Calculated properties

compound	system	method	remark	electronic energy of the singlet state with respect to the triplet state [eV]
gaseous WClBr2⁺	triplet, cation of: dibromochlorotungsten	PBE0-D3(BJ)//ωB97X-D3(BJ)	the singlet is spin-contaminated, so the true gap may differ much; a ground state's spin is unsure	0.15
gaseous Mo(O)Me⁺	triplet, cation of: methyloxomolybdenum	r2SCAN-D4//ωB97X-D3(BJ)	the singlet is spin-contaminated, so the true gap is probably about twice this	0.23
gaseous TiF⁻	triplet, anion of: titanium monofluoride	PBE0-D3(BJ)//ωB97X-D3(BJ)	the singlet is spin-contaminated, so the true gap is probably about twice this	0.39
gaseous BS⁺	triplet, cation of: boron monosulfide	PBE0-D3(BJ)//ωB97X-D3(BJ)	the singlet is spin-contaminated, so the true gap is probably about twice this	0.11
gaseous VO(OH)2⁻	triplet, anion of: dihydroxooxovanadium	ωB97M-V//ωB97X-D3(BJ)	the singlet is spin-contaminated, so the true gap may differ much	0.15
gaseous Ni(OH)(Me-amd)	name: (N,N'-dimethylacetamidinato)(hydroxo)nickel	PBE0-D3(BJ)//ωB97X-D3(BJ)	the singlet is spin-contaminated, so the true gap may differ much	0.40
gaseous NbF3	name: niobium trifluoride	B2GP-PLYP-D3(BJ)//ωB97X-D3(BJ)	the singlet is spin-contaminated, so the true gap may differ much; a ground state's spin is unsure	0.13
gaseous Ni(OMe)2	name: dimethoxonickel	B2GP-PLYP-D3(BJ)//ωB97X-D3(BJ)	the singlet is spin-contaminated, so the true gap is probably about twice this	0.58